Computed values

According to DFT (r2SCAN), Al2Ca3Ge2 (space group C2/m, no. 12) has a principal EFG component V_zz at the Al site of 1.19 ×10²¹ V/m², an asymmetry parameter η of the Al EFG tensor of 0.22, an Al NQCC (absolute value) of 4.22 MHz, a maximum aluminum nuclear quadrupole resonance (NQR) frequency of 1.25 MHz, a principal EFG component V_zz at the Ge site of 11.6 ×10²¹ V/m² and an asymmetry parameter η of the Ge EFG tensor of 0.00.
According to DFT (r2SCAN), MgPt8Sr3 (space group R3m, no. 160) has a principal EFG component V_zz at the Mg site of -0.20 ×10²¹ V/m², an asymmetry parameter η of the Mg EFG tensor of 0.00, a Mg NQCC (absolute value) of 0.986 MHz and a maximum magnesium nuclear quadrupole resonance (NQR) frequency of 0.296 MHz.
According to r2SCAN+U, AgFe2O8Sr3 (space group Pmm2, no. 25) has a principal EFG component V_zz at the Ag site of 5.74 ×10²¹ V/m², an asymmetry parameter η of the Ag EFG tensor of 0.35, a principal EFG component V_zz at the Fe site of -1.60 ×10²¹ V/m² and an asymmetry parameter η of the Fe EFG tensor of 0.36.
At the DFT (r2SCAN) level, Cu6SiZn3 (space group P2_1/m, no. 11) shows a principal EFG component V_zz at the Si site of 1.60 ×10²¹ V/m² and an asymmetry parameter η of the Si EFG tensor of 0.13.
At the DFT (r2SCAN) level, BRh2 (space group Pnma, no. 62) shows a principal EFG component V_zz at the B site of 0.66 ×10²¹ V/m², an asymmetry parameter η of the B EFG tensor of 0.75, a B NQCC (absolute value) of 0.649 MHz and a maximum boron nuclear quadrupole resonance (NQR) frequency of 0.353 MHz.
At the r2SCAN+rVV10 level, CsPuS4Si (space group P-1, no. 2) shows a principal EFG component V_zz at the Cs site of 6.45 ×10²¹ V/m², an asymmetry parameter η of the Cs EFG tensor of 0.18, a Cs NQCC (absolute value) of 0.535 MHz, a maximum cesium nuclear quadrupole resonance (NQR) frequency of 0.114 MHz, a principal EFG component V_zz at the Si site of -1.18 ×10²¹ V/m² and an asymmetry parameter η of the Si EFG tensor of 0.35.
At the DFT (r2SCAN) level, AuLi4NaO4 (space group C2/m, no. 12) shows a principal EFG component V_zz at the Na site of 4.15 ×10²¹ V/m², an asymmetry parameter η of the Na EFG tensor of 0.31, a Na NQCC (absolute value) of 10.4 MHz, a maximum sodium nuclear quadrupole resonance (NQR) frequency of 5.31 MHz, a principal EFG component V_zz at the O site of 14.4 ×10²¹ V/m² and an asymmetry parameter η of the O EFG tensor of 0.18.
According to DFT (r2SCAN), Ag2AuSr3 (space group Cmmm, no. 65) has a principal EFG component V_zz at the Ag site of -0.49 ×10²¹ V/m² and an asymmetry parameter η of the Ag EFG tensor of 0.26.
According to DFT (r2SCAN), AgAlF6Mg (space group P-31c, no. 163) has a principal EFG component V_zz at the Ag site of -2.12 ×10²¹ V/m², an asymmetry parameter η of the Ag EFG tensor of 0.00, a principal EFG component V_zz at the Mg site of 0.83 ×10²¹ V/m², an asymmetry parameter η of the Mg EFG tensor of 0.00, a Mg NQCC (absolute value) of 3.98 MHz and a maximum magnesium nuclear quadrupole resonance (NQR) frequency of 1.19 MHz.
At the r2SCAN+rVV10 level, Br6FrTl5 (space group C2/m, no. 12) shows a principal EFG component V_zz at the Fr site of -6.53 ×10²¹ V/m² and an asymmetry parameter η of the Fr EFG tensor of 0.29.
At the r2SCAN+U level, Cl9K3Mg2Pu (space group P-3m1, no. 164) shows a principal EFG component V_zz at the Mg site of 0.084 ×10²¹ V/m², an asymmetry parameter η of the Mg EFG tensor of 0.06, a Mg NQCC (absolute value) of 0.402 MHz and a maximum magnesium nuclear quadrupole resonance (NQR) frequency of 0.120 MHz.
According to DFT (r2SCAN), Ca2InSi2 (space group Cmmm, no. 65) has a principal EFG component V_zz at the Ca site of -1.14 ×10²¹ V/m², an asymmetry parameter η of the Ca EFG tensor of 0.55, a Ca NQCC (absolute value) of 1.12 MHz, a maximum calcium nuclear quadrupole resonance (NQR) frequency of 0.234 MHz, a principal EFG component V_zz at the In site of -4.83 ×10²¹ V/m² and an asymmetry parameter η of the In EFG tensor of 0.51.
According to r2SCAN+rVV10, Au2GeTe3 (space group Cmc2_1, no. 36) has a principal EFG component V_zz at the Ge site of -5.23 ×10²¹ V/m², an asymmetry parameter η of the Ge EFG tensor of 0.93, a Ge NQCC (absolute value) of 24.8 MHz and a maximum germanium nuclear quadrupole resonance (NQR) frequency of 3.83 MHz.
At the r2SCAN+U level, Ba3CuO9Sb2 (space group C2/m, no. 12) shows a principal EFG component V_zz at the Cu site of 25.5 ×10²¹ V/m², an asymmetry parameter η of the Cu EFG tensor of 0.09, a Cu NQCC (absolute value) of 136 MHz, a maximum copper nuclear quadrupole resonance (NQR) frequency of 67.8 MHz, a principal EFG component V_zz at the Sb site of 5.08 ×10²¹ V/m² and an asymmetry parameter η of the Sb EFG tensor of 0.98.
At the r2SCAN+rVV10 level, La4PS3 (space group Pm-3m, no. 221) shows a principal EFG component V_zz at the P site of 0.00 ×10²¹ V/m², a principal EFG component V_zz at the S site of 0.56 ×10²¹ V/m², an asymmetry parameter η of the S EFG tensor of 0.00, a S NQCC (absolute value) of 0.943 MHz and a maximum sulfur nuclear quadrupole resonance (NQR) frequency of 0.472 MHz.
According to DFT (r2SCAN), CaAuSi (space group C2/m) has a principal EFG component V_zz at the Ca site of 0.50 ×10²¹ V/m², an asymmetry parameter η of the Ca EFG tensor of 0.11, a Ca NQCC (absolute value) of 0.497 MHz, a maximum calcium nuclear quadrupole resonance (NQR) frequency of 0.106 MHz, a principal EFG component V_zz at the Si site of 2.37 ×10²¹ V/m² and an asymmetry parameter η of the Si EFG tensor of 0.38.